LiGaGe-type ZnLiSb was studied in PBEsol, where its energy of formation equals -0.37 eV/atom.
Cu2CdGeTe4 (I-42m) was studied in HSE06, where its energy of formation equals -0.30 eV/atom.
Ta2CN (Cmc21) was studied in MS2, where its energy of formation equals -0.72 eV/atom.
Zr2Ge (I4/mcm) was studied in LDA, where its energy of formation equals -0.82 eV/atom.